First-principles data

Q: What does HSE06 on r2SCAN geometries give for an O atom (bonded to 1 In, 1 Ga and 2 Zn; to 1 Ga and 2 Zn without the defect; 2.89 Å from the defect) at interstitial H (charge -1; as H on metal; nearest metals Zn at 1.7 Å, Ga at 1.8 Å, Zn at 2.7 Å, Ga at 2.9 Å and Zn at 3.0 Å) in amorphous-phase InGaZnO4 (remark: such values missed their lab check; a learned potential made the glass; usually not the lowest form at this charge)?
A: The quadrupole coupling C_Q of ¹⁷O is 2.15 MHz.